According to r2SCAN meta-GGA, Ag2Al2STe3 (space group C2) has a B0 of 50 GPa.
According to DFT (PBEsol), a neutral Zr vacancy in HfZrCS (space group R3m) (periodic cell with 28 atoms) has a DOS near EF (about ±0.4 eV) of 0.267 states/eV per atom.
According to HSE06 hybrid DFT, an Al atom occupying a Co lattice site in Sr3CoPtO6 (space group R-3c) (1 in every 4 substituted) (remark: doubtful) has a calculated energy separation between the highest filled and lowest empty states of 0.232 eV.
At the DFT (PBEsol) level, an O atom occupying a C lattice site in Si5C (space group P2/m) (1 in every 4 substituted) shows a DOS near EF (about ±0.4 eV) of 0.116 states/eV per atom.
According to HSE06 hybrid DFT, a Cs2PbCl6(10-10) slab (space group P-3m1) (6.3 Å slab) has a calculated E_gap of 2.97 eV.
At the HSE06 hybrid DFT level, a La3Ag2Zn(101) slab (space group P4/mmm) (10.6 Å slab) (remark: doubtful: it includes the strain energy of another functional's geometry) shows a surface energy per unit area of 1.05 J m-2.
At the HSE06 hybrid DFT level, a Zr3N4(11-20) slab (space group R-3m) (5.1 Å slab) shows an ionization potential of 3.62 eV.
According to DFT (PBEsol), a neutral Br vacancy (site 1 of 2) in Cs2IrClBr5 (space group I4mm) (periodic cell with 36 atoms) has a DOS near EF (about ±0.4 eV) of 0.699 states/eV per atom, a DOS spin polarization near EF of -21.17 %, a net spin magnetic moment per cell of 2.85 μ_B and a maximum site-projected spin moment of 0.437 μ_B.
According to HISS, the (11-20) surface of RbGaPH (space group P3m1) (7.9 Å film) has a calculated Eg (direct) of 2.585 eV.
According to HSE06+D3(BJ), a sheet of TaMo4Se10 (space group P1) (thickness 1 layer) has a DOS near EF (about ±0.2 eV) of 0.259 states/eV per atom.
At the PET-OMAD-S (machine-learned potential) level, a Mg atom occupying a Ca lattice site in CaYAu2Ga4 (space group Amm2) (1 in every 4 substituted) shows an energy of substitution of 1.16 eV.
According to HSE06 hybrid DFT, Bi substituting for As in Co4AsSb3 (space group Pmm2) (1 in 4) has a DOS near EF (about ±0.4 eV) of 0.488 states/eV per atom.
At the PET-OMat-S (machine-learned potential) level, a CaFe2SiP(100) slab (space group I4mm) (5.8 Å slab) shows a surface energy per unit area of 1.72 J m-2.
At the MS1 level, Ta4GaTe2Se2S4 (space group Imm2) shows a mean atomic volume of 22.9 Å³ per atom.
At the DFT (PBEsol) level, the (100) surface of NiAlNO (space group P4/nmm) (3.5 Å film) shows a calculated Eg (direct) of 0.470 eV.
According to TASK, Ti2NbCN2 (space group I4mm) has a DOS near EF (about ±0.2 eV) of 0.299 states/eV per atom.
At the HSE06 hybrid DFT level, Al3B2As5 (space group Cm) shows a calculated largest spacing between adjacent energy levels near the Fermi level of 1.405 eV and a calculated energy separation between the highest filled and lowest empty states of 1.405 eV.
At the PBEsol+SOC level, NdIrP (space group I41md) shows a DOS near EF (about ±0.2 eV) of 1.995 states/eV per atom, a maximum site-projected spin moment of 2.897 μ_B and a maximum absolute local orbital moment of 1.973 μ_B.
At the DFT (PBEsol) level, SrLa3Pd4As4 (space group C2/m) shows a B0 of 94 GPa.
At the r2SCAN meta-GGA level, Nb substituting for Hf in HfTi4C2N3 (space group I4mm) (1 in 5) shows an a of 3.066 Å, a lattice parameter c of 21.72 Å, a doped-site bond distance d_avg, averaged over the 6 nearest neighbours of 2.195 Å and a per-atom volume change ΔV/V0 of -0.510 %.
At the r2SCAN meta-GGA level, a (100) film of MgY4In3 (about 10 Å thick ({110} on the underlying cubic axes)) shows an E_vac − EF of 3.62 eV.
At the r2SCAN meta-GGA level, Ag3Ga2AlS6 (space group I-4) shows a formation enthalpy of -0.73 eV per atom.
According to DFT (PBEsol), a neutral La vacancy in Ba2LaNbO6 (space group I4/m) (40-atom cell) has a calculated largest spacing between adjacent energy levels near the Fermi level of 2.808 eV and a calculated energy separation between the highest filled and lowest empty states of 0.000 eV.
At the HSE06 hybrid DFT level, a Zr4Al(110) slab (space group I4/m) (14.9 Å slab) (remark: doubtful: it includes the strain energy of another functional's geometry) shows a surface energy per unit area of 2.10 J m-2.
At the r2SCAN meta-GGA level, a TiVC(110) slab (space group I41md) (4.3 Å slab) shows a surface energy per unit area of 2.10 J m-2.
According to r2SCAN+rVV10, Co2PtPdSi2 (space group P4mm) has a DOS near EF (about ±0.4 eV) of 0.807 states/eV per atom.
At the HSEsol level, a neutral Ga vacancy (5-fold site) in BaIrPtGa2 (space group P4/nmm) (periodic cell with 30 atoms) shows a DOS near EF (about ±0.4 eV) of 0.405 states/eV per atom.
At the DFT-LDA level, an O atom occupying a N lattice site in Zr4PN2 (space group Cmcm) (1 in every 8 substituted) shows a DOS near EF (about ±0.4 eV) of 0.476 states/eV per atom.
At the DFT (PBEsol) level, HfTiGe (space group I4/mmm) shows a formation enthalpy of -0.73 eV per atom.
According to rev-vdW-DF2, a La2AlSi(010) slab (space group Pmc21) (6.1 Å slab) (remark: doubtful: it includes the strain energy of another functional's geometry) has a surface energy per unit area of 1.18 J m-2.
According to r2SCAN meta-GGA, a CdAs2(001) slab (space group P41212) (5.1 Å slab) has a surface energy per unit area of 0.35 J m-2.
At the r2SCAN meta-GGA level, a neutral Pd vacancy (5-fold site) in BaPd2GeAs (space group I4/mmm) (30-atom cell) shows an average outward displacement of the defect's nearest neighbors of -0.169 Å and a largest host-atom relaxation distance of 0.249 Å.